First-principles data

1. Cu2Co2TeO6 (C2/m): MACE-MPA-0 (machine-learned potential) volume 13.9 Å3/atom
2. Ge2Si11C (Imm2): DFT (PBEsol) volume 18.7 Å3/atom